DFT results

| crystal | symmetry | theory | remark | result |
|---|---|---|---|---|
| Li5OsO6 | C2/m, monoclinic | DFT-r2SCAN | - | energy released on O2 uptake 0.00 eV per molecule; energy released on CO2 uptake 1.26 eV per molecule; O2 mass uptake (step 1) 0.0 %; CO2 mass uptake (step 1) 32.0 % |
| Cd2P2Se6 | R-3, rhombohedral | r2SCAN+rVV10 | - | energy released on O2 uptake 5.74 eV per molecule; O2 mass uptake (step 1) 12.6 % |
| Sr3Al2As4 | C2/c, monoclinic | r2SCAN+rVV10 | - | energy released on O2 uptake 9.63 eV per molecule; O2 mass uptake (step 1) 7.8 % |
| LiCuIn2Se4 | I-4 | DFT-r2SCAN | the crystal is unstable | energy released on O2 uptake 3.89 eV per molecule |
| HgSeS2 | P-421m | r2SCAN+rVV10 | the crystal is unstable | energy released on O2 uptake 3.65 eV per molecule |
| CuAu3S2 | C2/c | DFT-r2SCAN | the crystal is unstable | energy released on O2 uptake 3.43 eV per molecule |
| KAs2Te | P21/m | r2SCAN+rVV10 | - | energy released on O2 uptake 4.89 eV per molecule; O2 mass uptake (step 1) 3.4 % |
| skutterudite CoAs3 | - | r2SCAN+rVV10 | - | energy released on O2 uptake 4.05 eV per molecule; O2 mass uptake (step 1) 32.9 % |
| BaNd2ZnS5 | I4/mcm | DFT-r2SCAN | the crystal is unstable | energy released on O2 uptake 5.13 eV per molecule |
| RbTl2Bi3Te6 | P-3m1, trigonal | r2SCAN+rVV10 | - | energy released on O2 uptake 3.72 eV per molecule; O2 mass uptake (step 1) 1.5 % |
| Tl4GeS4 | Cc, monoclinic | r2SCAN+rVV10 | - | energy released on O2 uptake 4.19 eV per molecule; O2 mass uptake (step 1) 15.7 % |
| HgPtSe3 | C2/m | r2SCAN+rVV10 | the crystal is unstable | energy released on O2 uptake 2.57 eV per molecule |